Simulation summary

We ran r2SCAN with HSE06 band edges on the point defect Hᵢ in RbH₂I₃O₉ [P1] and found that its zero phonon line (electron capture at charge 0) is 2.61 eV and its relaxation energy (electron capture at charge 0) is 1.89 eV.
When the point defect Feᵢ in zinc-blende GaSb is calculated with r2SCAN+rVV10 with HSE06 band edges (remark: further charges may be stable), the zero phonon line (hole capture at charge 0) is 0.63 eV, the relaxation energy (hole capture at charge 0) is 0.13 eV, the mean phonon energy (hole capture at charge 0) is 20 meV, the lower bound on the Huang Rhys factor (hole capture at charge 0) is 6.5, the classical barrier to nonradiative capture (hole capture at charge 0) is 0.50 eV and the emission peak if radiative (hole capture at charge 0) is 0.51 eV.
When the point defect C_N in ZnAl₂GeN₄ [I4̄2m] is calculated with r2SCAN with HSE06 band edges, the zero phonon line (electron capture at charge 0) is 2.33 eV, the relaxation energy (electron capture at charge 0) is 0.53 eV, the mean phonon energy (electron capture at charge 0) is 71 meV, the lower bound on the Huang Rhys factor (electron capture at charge 0) is 7.4, the classical barrier to nonradiative capture (electron capture at charge 0) is 1.55 eV and the emission peak if radiative (electron capture at charge 0) is 1.81 eV.
When vanadium at the Li position in Li₄SrP₂ [R3̄m] (6c (0, 0, 0.14)) is calculated with r2SCAN with HSE06 band edges, the zero phonon line (electron capture at charge +2) is 1.04 eV, the relaxation energy (electron capture at charge +2) is 0.40 eV, the mean phonon energy (electron capture at charge +2) is 33 meV, the lower bound on the Huang Rhys factor (electron capture at charge +2) is 12.3, the classical barrier to nonradiative capture (electron capture at charge +2) is 0.25 eV and the emission peak if radiative (electron capture at charge +2) is 0.63 eV.
When O on P's site in IrPTe [Pbca] is calculated with r2SCAN with HSE06 band edges, the zero phonon line (hole capture at charge 0) is 1.03 eV, the relaxation energy (hole capture at charge 0) is 0.16 eV, the mean phonon energy (hole capture at charge 0) is 35 meV, the lower bound on the Huang Rhys factor (hole capture at charge 0) is 4.6, the classical barrier to nonradiative capture (hole capture at charge 0) is 1.18 eV and the emission peak if radiative (hole capture at charge 0) is 0.87 eV.
When the point defect Va_Se in ScSiSe₃ [R3̄] is calculated with r2SCAN+rVV10 with HSE06 band edges, the zero phonon line (electron capture at charge +1) is 1.13 eV, the relaxation energy (electron capture at charge +1) is 0.66 eV, the mean phonon energy (electron capture at charge +1) is 27 meV, the lower bound on the Huang Rhys factor (electron capture at charge +1) is 24.7, the classical barrier to nonradiative capture (electron capture at charge +1) is 0.08 eV and the emission peak if radiative (electron capture at charge +1) is 0.46 eV.
When the point defect O_Sb in Ba₂AgSb [Fm3̄m] is calculated with r2SCAN+rVV10 with HSE06 band edges, the zero phonon line (electron capture at charge +1) is 0.26 eV, the relaxation energy (electron capture at charge +1) is 0.07 eV, the emission peak if radiative (electron capture at charge +1) is 0.18 eV and the emission width at 300 K (electron capture at charge +1) is 0.15 eV.
When the point defect Coᵢ in B-Ta₂O₅ is calculated with r2SCAN with HSE06 band edges (remark: further charges may be stable), the zero phonon line (hole capture at charge +1) is 3.19 eV, the relaxation energy (hole capture at charge +1) is 0.92 eV, the mean phonon energy (hole capture at charge +1) is 54 meV, the lower bound on the Huang Rhys factor (hole capture at charge +1) is 17.0, the classical barrier to nonradiative capture (hole capture at charge +1) is 1.40 eV and the emission peak if radiative (hole capture at charge +1) is 2.27 eV.